First-principles data

| Formula | Case | Method | Remark | Result |
|---|---|---|---|---|
| substrate-free ZrO₂ film with a thickness of 6 cation layers, cut parallel to the (010) plane of the polar Pca21 crystal | polarization along c, chlorine substituted for oxygen 2:1 on both surfaces, 1 O replaced per surface per 27 Å² cell | r²SCAN+rVV10 | not checked against measurements | mean bond length of surface chlorine with 2 cation neighbours 2.62 Å; average net atomic charge (Bader) of surface chlorine with 2 cation neighbors -0.64 e; mean bond length of surface oxygen with 2 cation neighbours 1.91 Å; average net atomic charge (Bader) of surface oxygen with 2 cation neighbors -1.14 e; mean bond length of surface oxygen with 4 cation neighbours 2.19 Å; average net atomic charge (Bader) of surface oxygen with 4 cation neighbors -1.36 e |
| (100) slab in vacuum with 8 cation layers cleaved from bulk rock-salt MgO (space group Fm-3m) | 2×2 cell, with 1 × (O replaced by 2 Cl) on each face per 35 Å² cell | r²SCAN+rVV10 | not checked against measurements | mean bond length of surface chlorine with 2 cation neighbours 2.48 Å; average net atomic charge (Bader) of surface chlorine with 2 cation neighbors -0.85 e; mean bond length of surface chlorine with 4 cation neighbours 2.48 Å; average net atomic charge (Bader) of surface chlorine with 4 cation neighbors -0.87 e; mean bond length of surface oxygen with 5 cation neighbours 2.06 Å; average net atomic charge (Bader) of surface oxygen with 5 cation neighbors -1.65 e |
| free-standing Hf₀.₅Zr₀.₅O₂ slab (parent phase: tetragonal P42/nmc, orientation: (110), cation layers: 6) | indices in the a, b, c = 3.6, 3.6, 5.2 Å setting, Hf/Zr alternating plane by plane, after adsorption of 1 HCl per side per 26 Å² cell | r²SCAN+rVV10 | not checked against measurements; it may have no barrier to the lower form; only metastable | mean bond length of surface chlorine with 2 cation neighbours 2.70 Å; average net atomic charge (Bader) of surface chlorine with 2 cation neighbors -0.70 e; mean bond length of surface oxygen with 2 cation neighbours 1.98 Å; average net atomic charge (Bader) of surface oxygen with 2 cation neighbors -1.20 e; mean bond length of surface oxygen with 4 cation neighbours 2.23 Å; average net atomic charge (Bader) of surface oxygen with 4 cation neighbors -1.36 e |
| substrate-free HfO₂ film with a thickness of 5 cation layers, cut parallel to the (111) plane of the polar Pca21 crystal | polarization along c, 1 Cl⁻ adsorbed on the positive surface and 1 H⁺ on the negative surface per 45 Å² cell | r²SCAN+rVV10 | not checked against measurements | mean bond length of chlorine with 2 cation neighbours on the positively polarised face 2.70 Å; ⟨q_Bader⟩ of Cl_2c at the positive polar surface -0.69 e; mean bond length of oxygen with 2 cation neighbours on the positively polarised face 1.99 Å; ⟨q_Bader⟩ of O_2c at the positive polar surface -1.26 e; mean bond length of oxygen with 3 cation neighbours on the positively polarised face 2.15 Å; ⟨q_Bader⟩ of O_3c at the positive polar surface -1.32 e |
| (001)-oriented freestanding β-Ga₂O₃ (C2/m) film 6 cation layers thick | indexed on a 12.2 × 3.0 × 5.8 Å cell, 2×1 cell, with 1 × (O replaced by 2 Cl) on each face per 37 Å² cell | r²SCAN+rVV10 | not checked against measurements | mean bond length of surface chlorine with 2 cation neighbours 2.38 Å; average net atomic charge (Bader) of surface chlorine with 2 cation neighbors -0.58 e; mean bond length of surface oxygen with 2 cation neighbours 1.81 Å; average net atomic charge (Bader) of surface oxygen with 2 cation neighbors -1.23 e; mean bond length of surface oxygen with 3 cation neighbours 1.89 Å; average net atomic charge (Bader) of surface oxygen with 3 cation neighbors -1.27 e |